formula, space group, case, theory, density of states within about 0.2 eV of the Fermi level [states/eV per atom]
Ge2PdY, P2_1/m, "(110) face, film 8.6 angstroms in thickness", DFT-PBEsol, 0.496
AuGaZr, P-6m2, "(11-20) face, film 4.3 angstroms in thickness", DFT-HSE06, 0.832
Cl4Cs2I2Nb, I4/mmm, "(100) face, film 7.7 angstroms in thickness", DFT-PBEsol, 1.212
HfSiTa, P4/nmm, "(100) face, film 7.6 angstroms in thickness", rev-vdW-DF2, 1.039